{"compound": "CaMo2Si2C", "space_group": "P4/mmm", "method": "r2SCAN", "C_abs/V of a small sphere in water (400–700 nm) [μm²/μm³]": 15, "C_abs/V of a small sphere in water (700–1350 nm) [μm²/μm³]": 4.2}
{"compound": "N2 Si1 Zr4", "space_group": "Cmcm", "method": "r2SCAN", "C_abs/V of a small sphere in water (400–700 nm) [μm²/μm³]": 17, "C_abs/V of a small sphere in water (700–1350 nm) [μm²/μm³]": 5.2}
{"compound": "Au4 Sb3 Sn1", "space_group": "Imm2", "method": "r2SCAN", "C_abs/V of a small sphere in water (400–700 nm) [μm²/μm³]": 16, "C_abs/V of a small sphere in water (700–1350 nm) [μm²/μm³]": 3.1}
{"compound": "Hf2 Si1", "space_group": "I4/mcm", "method": "r2SCAN", "C_abs/V of a small sphere in water (400–700 nm) [μm²/μm³]": 13, "C_abs/V of a small sphere in water (700–1350 nm) [μm²/μm³]": 5.2}
{"compound": "Ir2 Ta1", "space_group": "C2/m", "method": "r2SCAN", "C_abs/V of a small sphere in water (400–700 nm) [μm²/μm³]": 7.4, "C_abs/V of a small sphere in water (700–1350 nm) [μm²/μm³]": 3.5}
{"compound": "Au1 Ta1 Ti2", "space_group": "P4/mmm", "method": "r2SCAN", "C_abs/V of a small sphere in water (400–700 nm) [μm²/μm³]": 15, "C_abs/V of a small sphere in water (700–1350 nm) [μm²/μm³]": 5.0}
{"compound": "Au1 Ir2 Zn4", "space_group": "Cmmm", "method": "r2SCAN", "C_abs/V of a small sphere in water (400–700 nm) [μm²/μm³]": 21, "C_abs/V of a small sphere in water (700–1350 nm) [μm²/μm³]": 5.7}
{"compound": "Ca1 Pd1 Rh1 Y1", "space_group": "P4mm", "method": "r2SCAN", "C_abs/V of a small sphere in water (400–700 nm) [μm²/μm³]": 31, "C_abs/V of a small sphere in water (700–1350 nm) [μm²/μm³]": 4.9}